Nd3Ga5O12 (Ia-3d): theory against experiment

### Longitudinal speed of sound
| source | value | notes |
|---|---|---|
| r²SCAN | 6.55 km/s | calculated |
| expt. | 6.487 km/s | garnet, 293 K, Hill average of single-crystal elastic constants, ultrasonic pulse |

### C44
| source | value | notes |
|---|---|---|
| r²SCAN | 84 GPa | calculated |
| expt. | 83.85 GPa | garnet, single crystal |

### Bulk modulus
| source | value | notes |
|---|---|---|
| r²SCAN | 170 GPa | calculated |
| expt. | 166.97 GPa | garnet, cubic, 293 K, adiabatic, from single-crystal elastic constants, ultrasonic pulse |